Simulation summary

AgInTe<sub>3</sub>Zr (#11), (010) slab, 6.1 Å film by GGA-PBEsol => E<sub>vac</sub> − E<sub>F</sub> 4.73 eV